DFT results

## AuAl2 (#225), freestanding (100) thin film (t = 0.8 nm), 5 atomic layers, Al-terminated on both sides, T = 300 K, transport along [011]
DFT (r2SCAN) results
remark: not checked against measurements
ballistic conductance per width: 9.30 G₀/nm
ballistic conductance per cross-sectional area: 0.900 ×10¹⁵ S/m²
ratio to the bulk's ballistic conductance per area: 1.26
ratio to the bulk's conductivity (at the same constant relaxation time): 0.860

## CuAl2 (#140), freestanding (101) thin film (t = 0.75 nm), conduction along [010] at 300 K, slab of 12 atomic layers cleaved to leave Al 0.34 Å above the underlying Cu plane on each face, ordered array of 4.3 Cl adatoms per nm² on the upper face
DFT (r2SCAN) results
remark: not checked against measurements
ballistic conductance per width: 6.36 G₀/nm
ballistic conductance per cross-sectional area: 0.658 ×10¹⁵ S/m²
ratio to the bulk's ballistic conductance per area: 0.709
ratio to the bulk's conductivity (at the same constant relaxation time): 0.364
ratio to the clean film's ballistic conductance (along the same crystal direction): 0.980